- a single Fe adatom on Si(111), with one H on each top Si atom: transition-state theory on rev-vdW-DF2 (remark: the same calculation in r2SCAN+rVV10 missed its lab check on barriers; the adatom is metastable, as it's lower once it enters or rearranges the surface; it lies within the top layers, so is no ordinary adatom; the prefactor is assumed, and may be tenfold off) single-path hopping rate in the most favourable direction at 25 °C 0.023 s⁻¹, single-path hopping rate in the most favourable direction at 100 °C 23 s⁻¹, single-path hopping rate in the most favourable direction at 250 °C 65000 s⁻¹, single-path hopping rate in the most favourable direction at 400 °C 5.7e+06 s⁻¹
- non-crystalline In–Ga–Zn oxide with [In]:[Ga]:[Zn] = 4:1:1, O atom (of a hydroxyl; neighbours Zn at 2.10 Å (which has 4 O), In at 2.17 Å (5 O), In at 2.27 Å (5 O); H at 1.012 Å; 1.01 Å from the defect) at an O vacancy holding two H (charge +2; as one H on metal and a hydroxyl; the missing O was bonded to 3 In and 1 Zn; nearest metals Zn at 1.9 Å, In at 2.1 Å, In at 2.2 Å, In at 2.4 Å and In at 3.6 Å): LAK on r2SCAN geometries (remark: such values missed their lab check; a learned potential made the glass) nuclear quadrupole coupling constant C_Q of ¹⁷O -3.67 MHz, η (EFG) 0.58
- aqueous-phase hydrolysis of the Si-O linkage by H3O⁺ in the Si(OH)3-OSi(OH)3 cluster representing SiO2, with 2 extra explicit water molecules and 1 M etchant, via an associative route: ωB97M-V/SMD//B3LYP-D4 (remark: this method missed its lab check; probably too high, as the hydronium must stay beside the bond) ΔGRC relative to isolated reactants (T = 25 °C) 20.0 kJ mol⁻¹, ΔG of the adduct intermediate with respect to the separate reactants at 25 °C 77.7 kJ mol⁻¹, ΔG(TS2, Si–O cleavage + H transfer) vs. separated reactants at 25 °C 82.2 kJ mol⁻¹, relative Gibbs energy of the post-reaction complex (25 °C, separated reactants as zero) 39.7 kJ mol⁻¹
- Au(111) with 3.4×10¹⁴ cm⁻² Br adsorbed on the terrace, etch step *AuBr + *Br → AuBr2(g) (the Au is an adatom, and takes Br from the terrace), in-plane supercell area: 1.16 nm2: rev-vdW-DF2//r2SCAN+rVV10 (remark: not checked against measurements) reaction barrier 0.02 eV, reverse reaction barrier with the products still adsorbed 0.52 eV
- dissociation of gas-phase ClNO2 on electron capture into neutral O and a loose fragment complex of overall formula ClNO⁻: PBE0-D3(BJ)//ωB97X-D3(BJ) (remark: not checked against measurements) thermochemical threshold at 0 K 1.09 eV
- F on O's site in amorphous Ga-Zn oxide (Ga:Zn = 1:1), at an O site originally bonded to Ga at 1.83 Å, Ga at 1.84 Å, Zn at 1.98 Å: HSE06 hybrid DFT (remark: a learned potential made the glass; not checked against measurements; one site in one model) (-/+) thermodynamic transition level below the conduction band edge -0.10 eV
- an interstitial N2 molecule in amorphous InGaZnO4 (cooled at 270 K/ps), at a site beside a void where it rests at charge 0 as an N2 molecule, with N bonded to In at 2.53 Å, and N bonded to no metal, Fermi level at the conduction band minimum, against N2 gas: DD-PBE0 (remark: a learned potential made the glass; not checked against measurements; without dispersion; one site in one model) E_f (q = 0) 0.59 eV
- polar orthorhombic (Pca21) ZrO2 with Yb on 6.25% of the cation sites and compensating vacancies on 1.56% of the O sites, stress-free, one quasi-random Zr30Yb2O63 cell, lowest unconstrained path found for polarization reversal in 32 formula units: r2SCAN+rVV10 (remark: not checked against measurements) ferroelectric switching barrier 26.6 meV per formula unit
- BH3(a) → BH2(a) + H(a) on the Mo(110) surface with a preadsorbed fluorine density of 10.7 atoms/nm², periodic surface cell of 1.12 square nanometres: r2SCAN+rVV10//rev-vdW-DF2 (remark: the same calculation in rev-vdW-DF2 missed its lab check on clean surfaces' barriers; the layer rearranges into a higher form than its reference, and a lower one may exist; the layer has a lower arrangement that the search missed) reaction barrier measured from the adsorbed reactant 0.11 eV, reverse activation energy relative to the separately adsorbed products 0.47 eV
- gas-phase silylation Cu(acac)2 + SiH4 → Cu(SiH3)(acac) + Hacac, Hacac: acetylacetone (enol), acac: acetylacetonate: r2SCAN-D4//ωB97X-D3(BJ) (remark: not checked against measurements) doublet TS enthalpy relative to isolated reactants (T = 298 K) 120.7 kJ mol⁻¹
- Mn on Mo's site beside a vacancy of Se in free-standing monolayer 2H-MoSe2: HSE06 hybrid DFT (remark: such sites, shapes and spins missed their lab check) nearest-neighbour Mn–Se distance in charge state -2 2.45 Å, q_Bader(Mn), charge state -2 1.02 e
- clean Ir(111) surface, surface Ir atom (bonded to 9 Ir, and to Si of the adsorbate; 0.1 Å above the adsorbate-free surface's top heavy atom; one of 2 alike) beside intact adsorbed SiF2, adsorbate coverage of 0.98 per nm²: r2SCAN+rVV10 minimum bond distance r_min(Ir–Ir) 2.67 Å, longest Ir–Ir bond length 2.80 Å, Ir(surface)-Si(adsorbate) bond distance 2.33 Å